DFT-r2SCAN gives Ga2SeS [#186] (carriers: electrons, per-atom: 0.05) a r2SCAN superconducting transition temperature at a doping of 0.05 electrons per atom of 4.7 K, a T_c (anisotropic, r2SCAN, 0.05 e⁻/atom doping) of 4.7 K, an e-ph coupling parameter for 0.05 excess electrons per atom using the r²SCAN functional of 0.69 and a r2SCAN logarithmically averaged phonon energy ħω_log with 0.05 added electrons per atom of 13.2 meV.